First-principles data

slab model of the orthorhombic Pca21 Hf₀.₅Zr₀.₅O₂ (001) surface (free-standing, 3 cation layers), [001] polar axis, Hf and Zr on alternating atomic planes, pristine surfaces by HSE06 on r2SCAN+rVV10 geometries (remark: not checked against measurements) → energy of the crystal that it was cut from relative to the bulk monoclinic (P21/c) phase 67.1 meV per cation
a free-standing (101) film of 8 cation layers cut from polar orthorhombic (Pca21) ZrO2, polar axis c, with 1 NH3 taken up on each face per 37 Å² cell by one-shot HSE06 on r2SCAN+rVV10 orbitals and geometries (remark: not checked against measurements) → energy of the crystal that it was cut from relative to the bulk monoclinic (P21/c) phase 62.4 meV per cation
c-HfO₂ (100) slab in vacuum (Fm-3m, 5 cation layers), adsorbate-free, no symmetry breaking allowed by HSE06 on r2SCAN+rVV10 geometries (remark: not checked against measurements) → energy of the crystal that it was cut from relative to the bulk monoclinic (P21/c) phase 237.2 meV per cation